DFT results

crystal, case, functional, remark, result
C interstitial solute at the 64° (8 -9 1 12)/(3 2 -5 -18) asymmetric GB in hcp-Ru, "MLFF-screened site, rank 3 out of 106 counting from the most stable, areal solute concentration 0.8 atoms/nm²", PBEsol + Landauer transport, the same calculation in r2SCAN missed its lab check on pure metals' clean boundaries, specific resistance added to the clean boundary's -0.010 fΩ m²; specific resistance 0.682 fΩ m²; mean electron reflection probability (incident from the (8 -9 1 12) grain) 53.0 %; mean electron reflection probability (incident from the (3 2 -5 -18) grain) 54.9 %; Landauer conductance per area 0.7909 ×10¹⁵ S/m²
fcc Cu Σ3(112)[1-10] symmetric tilt GB with Mg solute, "occupying Cu lattice sites, 1.6 solutes per nm²", PBEsol + Landauer transport, the same calculation in r2SCAN missed its lab check on pure metals' clean boundaries; may not be converged, specific resistance added to the clean boundary's 0.029 fΩ m²; specific resistance 0.133 fΩ m²; mean electron reflection probability 13.1 %; Landauer conductance per area 0.9796 ×10¹⁵ S/m²
substitutional Cl (Si site) at the (110) twin boundary of NiSi in the MnP structure, 1.47 solutes per nm² of boundary, r2SCAN + Landauer transport, this method missed its lab check on pure metals' clean boundaries, specific resistance added to the clean boundary's 0.46 fΩ m²; specific resistance 1.62 fΩ m²; mean electron reflection probability 49.6 %; Landauer conductance per area 0.3051 ×10¹⁵ S/m²
O impurity atom in an interstitial site of the asymmetric 33.6° Σ33 (-2 -13 5)/(-3 -3 2) GB in bcc Mo, "MLFF-screened site, rank 8 out of 90 counting from the most stable, areal solute concentration 0.72 atoms/nm²", r2SCAN + Landauer transport, this method missed its lab check on pure metals' clean boundaries, specific resistance added to the clean boundary's 0.049 fΩ m²; specific resistance 0.887 fΩ m²; mean electron reflection probability (incident from the (-2 -13 5) grain) 52.2 %; mean electron reflection probability (incident from the (-3 -3 2) grain) 51.5 %; Landauer conductance per area 0.5846 ×10¹⁵ S/m²
fcc Rh Σ3(112)[1-10] symmetric tilt GB with N solute, "interstitial solute, areal density 5.65 nm⁻²", LAK + Landauer transport, the same calculation in r2SCAN missed its lab check on pure metals' clean boundaries; the solute changed the boundary's structure; may not be converged, specific resistance added to the clean boundary's 0.093 fΩ m²; specific resistance 0.440 fΩ m²; mean electron reflection probability 50.7 %; Landauer conductance per area 1.151 ×10¹⁵ S/m²
Ru at the Σ11 [1-10] symmetric tilt grain boundary with (113) boundary plane in fcc Ir, "occupying Ir lattice sites, 1.17 solutes per nm²", LAK + Landauer transport, the same calculation in r2SCAN missed its lab check on pure metals' clean boundaries; the solute hardly binds there; the solute's site lies off the boundary plane; may not be converged, specific resistance added to the clean boundary's 0.006 fΩ m²; specific resistance 0.305 fΩ m²; mean electron reflection probability 37.9 %; Landauer conductance per area 1.244 ×10¹⁵ S/m²
Σ3 (111)[1-10] symmetric tilt grain boundary of CsCl-structured NiAl with substitutional Mn on Al sites, 1.76 solutes per nm² of boundary, LDA + Landauer transport, the same calculation in r2SCAN missed its lab check on pure metals' clean boundaries; what a magnetic solute adds depends strongly on the functional; may not be converged, specific resistance added to the clean boundary's 0.154 fΩ m²; specific resistance 0.832 fΩ m²; mean electron reflection probability 47.4 %; Landauer conductance per area 0.5702 ×10¹⁵ S/m²
Σ3 (112)[1-10] symmetric tilt grain boundary of CsCl-structured RuAl with substitutional Ta on Ru sites, 1.15 solutes per nm² of boundary, LAK + Landauer transport, the same calculation in r2SCAN missed its lab check on pure metals' clean boundaries; may not be converged, specific resistance added to the clean boundary's 0.226 fΩ m²; specific resistance 0.923 fΩ m²; mean electron reflection probability 55.7 %; Landauer conductance per area 0.6038 ×10¹⁵ S/m²